ωB97X-D3(BJ) predicts that the transition state of the gas-phase reaction Mo(N(CH3)2)4 + cyclo[CH2SiH2CH2SiH2] → Mo(CH2SiH2CH2SiH2N(CH3)2)(N(CH3)2)3 (singlet path; second reactant: a molecular model of a carbosilane ring of two Si; surface modeled: a low-k organosilicate) (remark: another of the model's groups binds in the highest saddle, which may lie too low) has an absolute value of the imaginary frequency of 162 cm-1, a length of the additional Mo-Si bond between the two reactants of 2.64 Å, a Mo-Si MBO (additional reactant–reactant bond) of 0.33, a length of the additional Mo-H bond between the two reactants of 2.05 Å, a Mo-H MBO (additional reactant–reactant bond) of 0.26 and a net charge of the first reactant fragment from Hirshfeld population analysis of 0.18 e.
DD-RSH-CAM gives an arsenic dopant on a nitrogen site in beta-Si₃N₄ (on the 6h site with 3 Si neighbours at a mean 1.74 Å) a transition level (2+/0) above Ev of 1.53 eV, a transition level (2+/0) below Ec of 5.35 eV, a transition level (0/2-) above Ev of 5.64 eV and a transition level (0/2-) below Ec of 1.24 eV.
r2SCAN predicts that the interface between NaCl-type TaC(001) and fcc Cu(111) (listed from the bottom up, matched at 5:9 surface cells, strained by up to 1%, each crystal's close-packed rows turned from the last one's by 16°) (remark: an idealized interface) has an areal net Bader charge density of the lower TaC slab of 0.4 e/nm² and an upper copper net Bader charge per unit area of -0.4 e/nm².
rev-vdW-DF2 predicts that Sc(Me-amd)Cp adsorbed on Al/Sc-terminated Al3Sc(111) (Me-amd: N,N'-dimethylacetamidinate) has a Bader net charge Q_ads of 0.27 e, a ΔWF on adsorption, 2.03 nm² per adsorbate of -0.63 eV and an ω_max of the adsorbate (harmonic) of 3141 cm-1.